Computed values

Pm-3m FeCo(110) on P63/mmc MgMoN2(10-12) / r2SCAN+rVV10 with HSE06 band edges (remark: this method failed a lab check: a barrier's change between two metals on one substrate) / electron barrier: 1.17 eV / hole barrier: 0.108 eV
rhombohedral Bi₂TeS₂ in R3m / r2SCAN+D4 / shear modulus: 19 GPa / Young's modulus: 47 GPa